Simulation summary

compound; space group; theory; result
Zr2PdPt; Amm2; r²SCAN; "imaginary part of the interband dielectric function at 3 eV 11; imaginary part of the interband dielectric function at 5 eV 10"
Ca4Ag3In; R-3m; r²SCAN; "imaginary part of the interband dielectric function at 3 eV 7.3; imaginary part of the interband dielectric function at 5 eV 3.4"
triclinic Pt2Ag4Au3; P-1; r²SCAN; "imaginary part of the interband dielectric function at 3 eV 9.5; imaginary part of the interband dielectric function at 5 eV 4.8"
monoclinic La2AuC2; C2/c; r²SCAN; "imaginary part of the interband dielectric function at 3 eV 3.9; imaginary part of the interband dielectric function at 5 eV 7.8"
hexagonal BaNi3Sn2; P63/mmc; r²SCAN; "imaginary part of the interband dielectric function at 3 eV 8.5; imaginary part of the interband dielectric function at 5 eV 7.4"
Ag4In5Ga; C2/m; r²SCAN; "imaginary part of the interband dielectric function at 3 eV 6.7; imaginary part of the interband dielectric function at 5 eV 2.2"
tetragonal ordered Sr0.5Ca0.5Pd; P4/mmm; r²SCAN; "imaginary part of the interband dielectric function at 0.5 eV 37; imaginary part of the interband dielectric function at 0.75 eV 35; imaginary part of the interband dielectric function at 1 eV 40; imaginary part of the interband dielectric function at 1.25 eV 36; imaginary part of the interband dielectric function at 1.5 eV 23; imaginary part of the interband dielectric function at 2 eV 9.8"
tetragonal NbCoSi; P4/nmm; r²SCAN; "imaginary part of the interband dielectric function at 3 eV 16; imaginary part of the interband dielectric function at 5 eV 9.0"
SrCaCd2Pb2; P3m1; r²SCAN; "imaginary part of the interband dielectric function at 0.5 eV 4.7; imaginary part of the interband dielectric function at 0.75 eV 9.0; imaginary part of the interband dielectric function at 1 eV 14; imaginary part of the interband dielectric function at 1.25 eV 20; imaginary part of the interband dielectric function at 1.5 eV 23; imaginary part of the interband dielectric function at 2 eV 51"
tetragonal Ta2IrPd; P4/mmm; r²SCAN; "imaginary part of the interband dielectric function at 3 eV 16; imaginary part of the interband dielectric function at 5 eV 12"
Mn2FeAl3; P4/mmm; r²SCAN; "imaginary part of the interband dielectric function at 3 eV 10; imaginary part of the interband dielectric function at 5 eV 10"
orthorhombic Sc5Rh3; Cmmm; r²SCAN; "imaginary part of the interband dielectric function at 0.5 eV 60; imaginary part of the interband dielectric function at 0.75 eV 58; imaginary part of the interband dielectric function at 1 eV 43; imaginary part of the interband dielectric function at 1.25 eV 29; imaginary part of the interband dielectric function at 1.5 eV 24; imaginary part of the interband dielectric function at 2 eV 16"
tetragonal NbMnAu2; P4/mmm; r²SCAN; "imaginary part of the interband dielectric function at 0.5 eV 75; imaginary part of the interband dielectric function at 0.75 eV 44; imaginary part of the interband dielectric function at 1 eV 40; imaginary part of the interband dielectric function at 1.25 eV 35; imaginary part of the interband dielectric function at 1.5 eV 28; imaginary part of the interband dielectric function at 2 eV 18"
orthorhombic CoPdPt; Cmcm; r²SCAN; "imaginary part of the interband dielectric function at 3 eV 14; imaginary part of the interband dielectric function at 5 eV 5.1"
tetragonal W2Ru5AlB2; P4/mbm; r²SCAN; "imaginary part of the interband dielectric function at 0.5 eV 33; imaginary part of the interband dielectric function at 0.75 eV 20; imaginary part of the interband dielectric function at 1 eV 14; imaginary part of the interband dielectric function at 1.25 eV 25; imaginary part of the interband dielectric function at 1.5 eV 31; imaginary part of the interband dielectric function at 2 eV 28"
Fe4Co3; R-3m; r²SCAN; "imaginary part of the interband dielectric function at 3 eV 16; imaginary part of the interband dielectric function at 5 eV 5.6"
orthorhombic MoPt2; Cmcm; r²SCAN; "imaginary part of the interband dielectric function at 0.5 eV 65; imaginary part of the interband dielectric function at 0.75 eV 41; imaginary part of the interband dielectric function at 1 eV 36; imaginary part of the interband dielectric function at 1.25 eV 43; imaginary part of the interband dielectric function at 1.5 eV 34; imaginary part of the interband dielectric function at 2 eV 46"
orthorhombic Mg5Rh6As; Immm; r²SCAN; "imaginary part of the interband dielectric function at 3 eV 11; imaginary part of the interband dielectric function at 5 eV 7.0"
ScMgCu4Al2; P4/mmm; r²SCAN; "imaginary part of the interband dielectric function at 0.5 eV 66; imaginary part of the interband dielectric function at 0.75 eV 52; imaginary part of the interband dielectric function at 1 eV 29; imaginary part of the interband dielectric function at 1.25 eV 29; imaginary part of the interband dielectric function at 1.5 eV 31; imaginary part of the interband dielectric function at 2 eV 22"
tetragonal TaRh5In4; P4/mmm; r²SCAN; "imaginary part of the interband dielectric function at 3 eV 12; imaginary part of the interband dielectric function at 5 eV 9.3"
tetragonal TiTaMoRu; P4mm; r²SCAN; "imaginary part of the interband dielectric function at 3 eV 20; imaginary part of the interband dielectric function at 5 eV 17"
tetragonal Hf2Pd; I4/mmm; r²SCAN; "imaginary part of the interband dielectric function at 0.5 eV 29; imaginary part of the interband dielectric function at 0.75 eV 31; imaginary part of the interband dielectric function at 1 eV 25; imaginary part of the interband dielectric function at 1.25 eV 26; imaginary part of the interband dielectric function at 1.5 eV 23; imaginary part of the interband dielectric function at 2 eV 28"
monoclinic TiMoGe4; C2/m; r²SCAN; "imaginary part of the interband dielectric function at 3 eV 26; imaginary part of the interband dielectric function at 5 eV 17"
monoclinic Hf2RhAs; P21/m; r²SCAN; "imaginary part of the interband dielectric function at 3 eV 13; imaginary part of the interband dielectric function at 5 eV 12"